Computed values

[harmonic transition-state theory on r2SCAN+rVV10//rev-vdW-DF2] CH3CH(CH3)OH* → CH3CH(CH2)OH* + H* on Rh(111) precovered with 1.3 hfac nm⁻², 1.57 nm² cell, hfac: hexafluoroacetylacetonate (remark: the same calculation in rev-vdW-DF2 missed its lab check on clean surfaces' barriers; the slab's lower magnetic state isn't used; may be too fast, as any rise to the separated fragments isn't counted): log10 of the forward rate constant in s⁻¹ (200 °C) = 8.0, log10 of the forward rate constant in s⁻¹ (300 °C) = 8.9, log10 of the forward rate constant in s⁻¹ (400 °C) = 9.4
[DFT (r2SCAN)] zirconium disilicide (space group Cmcm), Pd_i (remark: not checked against measurements): solution energy (against bulk Pd) = -0.23 eV
[PBEsol on HSE06 geometries] β-gallium oxide, Mn_Ga, charge -1, spin 5/2, on the Ga site with 6 O at a mean 2.00 Å, about Cs symmetry, nucleus: Ga with 4 O at 1.80 to 1.87 Å, 3.37 Å from the atom with the most spin, mean of 2 alike (remark: the isotropic part lacks core polarization): isotropic ⁶⁹Ga hyperfine coupling a = 17.1 MHz, axial ⁶⁹Ga hyperfine coupling b (A∥ = a + 2b) = 0.48 MHz
[r2SCAN+rVV10] trisilylamine adsorbed on hydroxylated bixbyite In2O3(111), with 3.4 bridging OH per nm², molecular adsorption, coverage 0.56 nm⁻² (remark: not checked against measurements; at best metastable, as a reacted form is lower in r2SCAN+rVV10; a bond of the surface opens): adsorption energy (negative if bound) = -1.50 eV
[DFT (r2SCAN)] a-In–Ga–Zn–O with cation ratio In:Ga:Zn = 1:1:4, O atom (bonded to 2 In, 1 Ga and 1 Zn; 2.92 Å from the defect) at an O vacancy holding one H (charge +1; as H on metal; the missing O was bonded to 2 In and 2 Zn; nearest metals In at 1.9 Å, Zn at 2.0 Å, Zn at 2.2 Å, In at 3.0 Å and Ga at 3.0 Å) (remark: such values missed their lab check; a learned potential made the glass): quadrupole coupling C_Q of ¹⁷O = -1.81 MHz, field-gradient asymmetry η = 0.71
[hybrid DFT (HSE06)] V_O–2H complex near the o-Hf0.5Zr0.5O2(100)/a-SiO2 interface, a-SiO2 side of interface 1, d = 5.7 Å (remark: one site in one model; a metastable level; this method missed its lab check): transition level above valence band of orthorhombic Hf0.5Zr0.5O2 (+1/0) = 1.08 eV
[ωB97X-D3(BJ)] product complex of the gas-phase ligand exchange Nb((CH3)3CN)(N(CH3)2)3 + Si2H6 → NbH((CH3)3CN)(N(CH3)2)2 + CH3N(CH3)SiH2SiH3, singlet state: Nb-N distance (bond that the reaction breaks) = 2.33 Å, Nb-N Mayer bond order (bond that the reaction breaks) = 0.32, Si-H distance (bond that the reaction breaks) = 2.23 Å, Si-H Mayer bond order (bond that the reaction breaks) = 0.11, Nb-H distance (bond that the reaction forms) = 1.87 Å, Nb-H Mayer bond order (bond that the reaction forms) = 0.75
[LAK on r2SCAN geometries] amorphous Ga-Zn oxide (Ga:Zn = 2:1), H atom (neighbours Ga at 1.65 Å (which has 3 O), Ga at 1.90 Å (4 O); nearest O at 2.45 and 2.47 Å) at an O vacancy holding one H (charge -1; as H on metal; the missing O was bonded to 2 Ga and 2 Zn; nearest metals Ga at 1.6 Å, Ga at 2.1 Å, Zn at 2.4 Å, Zn at 3.3 Å and Zn at 3.4 Å) (remark: such values missed their lab check, which had only other elements; a learned potential made the glass; metals trap two of the electrons; includes a lasting rearrangement of the glass): quadrupole coupling C_Q of ²H = 0.064 MHz, field-gradient asymmetry η = 0.27